Calculated properties

With r2SCAN+rVV10, we obtain for Mg4Si2O8NH3 in Cm a total magnetic moment per atom of 0.00 Bohr magnetons per atom.